Simulation summary

At the r²SCAN level, a neutral Al-on-In antisite (site 3 of 3) in In3Ga4AlAs8 (No. 38) (cell size N_atoms = 32) shows a mean outward displacement of first-shell atoms from the defect site of -0.127 Å and a largest host-atom relaxation distance of 0.129 Å.